DFT results

At the PBE+SOC level, a nanosheet of MoSTe (remark: doubtful) shows an ionization energy of 4.4 eV. At the HSE06@PBE level, a thin film exposing the (110) face of cadmium selenide (slab thickness of about 13 Å) shows an ionization energy of 6.3 eV. At the DFT-r2SCAN level, the (100) facet of AlGa₂N₃ [Imm2] (d_slab = 4.7 Å) shows an ionization energy of 5.6 eV. At the PBE0@PBE level, a nanosheet of Pb₅SnO₆ [Pm] (1L) (remark: doubtful) shows an ionization energy of 5.3 eV.